Calculated properties

## PbCdCs2F6 (space group Fm-3m), neutral Cd-site vacancy, 40-atom simulation cell
PBEsol results
mean outward relaxation of the nearest neighbours around the defect: 0.179 angstrom
largest host-atom relaxation distance: 0.213 angstrom